AlTlCu₂S₄ [I4̄2m, #121] by DFT (PBEsol) -> single-crystal elastic constant C44 38.22 GPa, Poisson's ratio νH in the Hill approximation 0.338, vL (polycrystal) 4.733 km s⁻¹, transverse sound velocity vt of the polycrystalline aggregate 2.340 km s⁻¹, Debye temperature from elastic constants 289.2 K